{"formula": "In5PAsSb3", "sg": "Imm2", "case": "at 1 GPa", "xc": "OFR2", "mean atomic volume [Å3/atom]": 30.6}
{"formula": "InGa2Al2P5", "sg": "Imm2", "xc": "DFT (PBEsol)", "remark": "without LO-TO splitting", "highest phonon wavenumber at q = 0 (without LO–TO splitting) [cm-1]": 446}
{"formula": "Ga2PSb", "sg": "Pmc21", "xc": "DFT-LDA", "ΔEf [eV atom⁻¹]": -0.23}
{"formula": "CaSbS2Br", "sg": "C2/m, No. 12", "xc": "rev-vdW-DF2", "S-wave velocity of the polycrystalline material [km/s]": 2.221, "Debye characteristic temperature from elastic data [K]": 246.4}